Q: What does PET-OMAD-S (machine-learned potential) give for Y3CuZn2Al3 in P-62m?
A: The frequency of the lowest Γ-point optical mode (negative values denote imaginary frequencies) is 101.3 cm^-1.